MgGa2Al6 (C2/m)
functional: r²SCAN
electrons per atom (filled shells, Ga 4s): 1.2
band centre from the Fermi level (filled shells, Ga 4s): -5.79 eV
electrons per atom (filled shells, Ga 4p): 2.2
band centre from the Fermi level (filled shells, Ga 4p): -4.04 eV
electrons per atom (filled shells, Al 3p): 2.1
band centre from the Fermi level (filled shells, Al 3p): -4.46 eV

Ga$_2$MgCa$_2$ (C2/m, No. 12)
functional: r²SCAN
electrons per atom (filled shells, Ga 4s): 1.5
band centre from the Fermi level (filled shells, Ga 4s): -5.97 eV
electrons per atom (filled shells, Ga 4p): 3.2
band centre from the Fermi level (filled shells, Ga 4p): -1.54 eV

Ga$_3$Zn$_3$La (P2$_1$/m, No. 11)
functional: r²SCAN
electrons per atom (filled shells, La 5d): 2.4
band centre from the Fermi level (filled shells, La 5d): -2.53 eV
electrons per atom (filled shells, La 4f): 0.2
band centre from the Fermi level (filled shells, La 4f): -1.47 eV
electrons per atom (filled shells, Zn 3d): 9.9
band centre from the Fermi level (filled shells, Zn 3d): -7.87 eV

AgC$_{12}$N$_2$H$_8$Cl (C2, No. 5)
functional: r2SCAN+rVV10
electrons per atom (filled shells, H 1s): 0.6
band centre from the valence band top (filled shells, H 1s): -6.77 eV
electrons per atom (filled shells, Cl 3p): 5.7
band centre from the valence band top (filled shells, Cl 3p): -2.68 eV

Hf5Ni2Pt (Ibam)
functional: r²SCAN
electrons per atom (filled shells, Hf 5d): 3.1
band centre from the Fermi level (filled shells, Hf 5d): -2.19 eV
electrons per atom (filled shells, Ni 3d): 8.8
band centre from the Fermi level (filled shells, Ni 3d): -2.51 eV
electrons per atom (filled shells, Pt 5d): 8.7
band centre from the Fermi level (filled shells, Pt 5d): -4.49 eV

Er$_5$Si$_3$ (P6$_3$/mcm, No. 193)
functional: r²SCAN
electrons per atom (filled shells, Er 5d): 2.1
band centre from the Fermi level (filled shells, Er 5d): -2.04 eV
electrons per atom (filled shells, Si 3p): 3.2
band centre from the Fermi level (filled shells, Si 3p): -2.21 eV

Mg$_2$Ba$_2$B$_2$TeO$_{10}$ (Cmce, No. 64)
functional: r²SCAN
electrons per atom (filled shells, Te 5p): 1.3
band centre from the valence band top (filled shells, Te 5p): -5.24 eV
electrons per atom (filled shells, O 2p): 5.2
band centre from the valence band top (filled shells, O 2p): -2.41 eV

Bi$_2$In$_{15}$Ba$_2$ (R-3m, No. 166)
functional: r²SCAN
electrons per atom (filled shells, Bi 6s): 1.8
band centre from the Fermi level (filled shells, Bi 6s): -10.67 eV
electrons per atom (filled shells, Bi 6p): 3.0
band centre from the Fermi level (filled shells, Bi 6p): -2.76 eV

Cs2Ge2Se5 (C2/c)
functional: r2SCAN+rVV10
electrons per atom (filled shells, Cs 5p): 6.0
band centre from the valence band top (filled shells, Cs 5p): -7.69 eV
electrons per atom (filled shells, Ge 4s): 1.3
band centre from the valence band top (filled shells, Ge 4s): -9.47 eV
electrons per atom (filled shells, Ge 4p): 2.3
electrons per atom (filled shells, Se 4p): 4.6

Sr3CrTa2O9 (P-3m1)
functional: r2SCAN+U
electrons per atom (filled shells, Cr 3d): 4.2
band centre from the Fermi level (filled shells, Cr 3d): -4.88 eV
electrons per atom (filled shells, Ta 5d): 2.6
band centre from the Fermi level (filled shells, Ta 5d): -7.26 eV
electrons per atom (filled shells, O 2p): 5.1
band centre from the Fermi level (filled shells, O 2p): -6.41 eV

Zn$_3$Cs$_2$GeAs$_4$ (C222, No. 21)
functional: r2SCAN+rVV10
electrons per atom (filled shells, Cs 5p): 6.0
band centre from the Fermi level (filled shells, Cs 5p): -9.24 eV
electrons per atom (filled shells, Zn 3d): 10
band centre from the Fermi level (filled shells, Zn 3d): -7.21 eV
electrons per atom (filled shells, Ge 4s): 1.3
band centre from the Fermi level (filled shells, Ge 4s): -9.57 eV

BaSr4In2 (R-3m)
functional: r²SCAN
electrons per atom (filled shells, Ba 5p): 6.0
band centre from the Fermi level (filled shells, Ba 5p): -14.57 eV
electrons per atom (filled shells, In 5s): 1.6
band centre from the Fermi level (filled shells, In 5s): -4.89 eV
electrons per atom (filled shells, In 5p): 3.9
band centre from the Fermi level (filled shells, In 5p): -0.79 eV